DFT results

| formula | symmetry | theory | result |
|---|---|---|---|
| Nd2(C2O4)(HPO3)2·4H2O | P-1 | r²SCAN | mean Bader basin volume (Nd) 16.0 Å³; mean Bader basin volume (H) 3.6 Å³; mean Bader basin volume (C) 5.0 Å³; mean Bader basin volume (P) 3.7 Å³; mean Bader basin volume (O) 17.3 Å³ |
| Ba3ScBi3 | Cmce | r2SCAN shifted to the HSE06 gap + SOC | refractive index at long wavelengths 3.10; electronic permittivity 9.64; refractive index at 589 nm 3.57; birefringence at long wavelengths 0.157; birefringence at 589 nm 0.345; onset of direct absorption at 1 per μm 1.11 eV |
| beta-tridymite SiO2 | P63/mmc | r²SCAN | electron density of states mass 0.61 m_e; effective density of conduction states at 300 K 1.2e+19 per cm³; distance to the next conduction band 1.79 eV; hole mass 2.1 m_e; hole density of states mass 9.7 m_e; effective density of valence states at 300 K 7.5e+20 per cm³ |
| BaCaCuGe3 | Fmmm | r²SCAN | absorption of a small sphere in water (400 to 700 nm) 13 μm²/μm³; absorption of a small sphere in water (700 to 1350 nm) 4.6 μm²/μm³ |
| Mg2NiIr3Si4 | P-4m2 | r²SCAN | elastic constant (C11) 207 GPa; elastic constant (C12) 134 GPa; elastic constant (C13) 142 GPa; elastic constant (C33) 301 GPa; elastic constant (C44) 51.1 GPa; elastic constant (C66) 71.4 GPa |
| LiSr2(CN2)Br3 | Fd-3m | r²SCAN | gap slope with pressure 85.6 meV/GPa; computed gap slope with log volume -3.49 eV; computed least direct gap slope with log volume -3.50 eV; hydrostatic bulk modulus 40.8 GPa |
| UTiNb2O10 | Fddd | r²SCAN | field gradient Vzz (U) 74.0 ×10²¹ V/m²; field gradient's asymmetry (U) 0.13; field gradient Vzz (Ti) -3.76 ×10²¹ V/m²; field gradient's asymmetry (Ti) 0.61; quadrupole coupling size (Ti) 22.4 MHz; highest NQR line (Ti) 4.62 MHz |
| Zr2PdSb | P21/m | r²SCAN | states at the Fermi level per eV per atom of its element (Zr 4d) 1.02; states at the Fermi level per eV per atom of its element (Pd 4d) 0.22; states at the Fermi level per eV per atom of its element (Sb 5s) 0.010; states at the Fermi level per eV per atom of its element (Sb 5p) 0.088 |
| Sr2ZrGeS5 | Cmc21 | r²SCAN | electron density of states mass 1.6 m_e; effective density of conduction states at 300 K 5e+19 per cm³; distance to the next conduction band 0.03 eV; hole mass 0.97 m_e; hole density of states mass 1.5 m_e; effective density of valence states at 300 K 4.6e+19 per cm³ |
| Zr6CoAl2 | P-62m | r²SCAN | states at the Fermi level per eV per atom of its element (Zr 4d) 1.07; states at the Fermi level per eV per atom of its element (Co 3d) 0.57; states at the Fermi level per eV per atom of its element (Al 3p) 0.37 |
| PaTe2Cl2 | C2/m | r2SCAN+rVV10 | field gradient Vzz (Cl) 5.05 ×10²¹ V/m²; field gradient's asymmetry (Cl) 0.82; quadrupole coupling size (Cl) 9.98 MHz; highest NQR line (Cl) 5.53 MHz |
| Zr3Co6Ge2 | Im-3m | r²SCAN | electrons per atom (filled shells, Zr 4d) 3.2; band centre from the Fermi level (filled shells, Zr 4d) -2.26 eV; electrons per atom (filled shells, Co 3d) 7.8; band centre from the Fermi level (filled shells, Co 3d) -2.58 eV; electrons per atom (filled shells, Ge 4s) 1.4; band centre from the Fermi level (filled shells, Ge 4s) -9.82 eV |